[GGA-PBEsol] (11-20) α-GeTe surface, 4.2 Å thick layer: surface energy = 0.28 J/m²
[PBE+D3] argutite (GeO₂), (100) surface, 6.6 Å thick layer (remark: doubtful: it includes the strain energy of another functional's geometry): surface energy = 1.09 J/m²